Computed values

Formula & Space group & System & Functional & Remark & Electron affinity [eV] \\
\hline
GeSb2S2Te2 & R3m & sheet, 1 layer & HSEsol & doubtful: the step to a band edge, which was taken from another method's bands, may not hold here & 4.2 \\
wurtzite BP & - & (10-10) surface plane, 11.0 Å slab & WC & - & 4.3 \\
GaAlO3 & R-3 & (0001) surface, 17.7 Å film & HSE06@PBE & - & 2.3 \\
Ga3AsSb2 & No. 119 & (100) surface plane, 10.6 Å slab & GGA-PBEsol & - & 4.2 \\